Simulation summary

Co4 supported on trimethylsilylated α-cristobalite SiO₂(101) with OSiMe3 and OH surface densities of 2.4 and 2.4 nm⁻², respectively, best structure from the search, no reaction with the substrate
functional: r2SCAN+rVV10
remark: this method missed its lab check; may include a change of the surface itself; an atom lies within the surface; rests on an intact structure that is metastable against reacting with the surface; the reference is hcp Co, though this method puts fcc lower
formation energy per atom relative to the bulk metal: 2.56 eV

Re_6 cluster on monolayer MoTe₂, best structure from the search, no reaction with the substrate
functional: r2SCAN+rVV10
remark: this method missed its lab check; rests on an intact structure that is metastable against reacting with the surface
formation energy per atom relative to the bulk metal: 3.18 eV
binding energy per atom relative to free atoms (positive = bound): 4.78 eV
fragmentation energy, N → 4 + 2 atoms, both fragments adsorbed: 6.76 eV
fragmentation energy, N → 3 + 3 atoms, both fragments adsorbed: 7.55 eV

a 2-atom Pd cluster on a free monolayer of MoS2, with one top S in 16 missing, lowest form found, unreacted with the surface
functional: PBEsol
remark: the same calculation in r2SCAN+rVV10 missed its lab check; the flat form isn't level
formation energy per atom relative to the bulk metal: 0.74 eV
binding energy per atom relative to free atoms (positive = bound): 3.71 eV